Calculated properties

When cubic Co<sub>8</sub>MnAl<sub>3</sub>Ga<sub>4</sub> in Pm-3m is calculated with DFT-PBEsol, the formation energy referenced to the Fm-3m phases of Co<sub>2</sub>MnGa and Co<sub>2</sub>AlGa is 8.699 meV per atom, the isotropic Poisson ratio (VRH) is 0.300, the polycrystalline longitudinal sound velocity is 6.311 km/s, the transverse elastic wave velocity in the polycrystal is 3.370 km/s and the θ<sub>D</sub> from elastic constants is 499.2 K. We ran HSEsol on Co4MnAlGa2 in P4/mmm (remark: doubtful: it includes the strain energy of another functional's geometry) and found that its formation energy referenced to the Fm-3m phases of Co<sub>2</sub>MnGa and Co<sub>2</sub>AlGa is -10.71 meV per atom.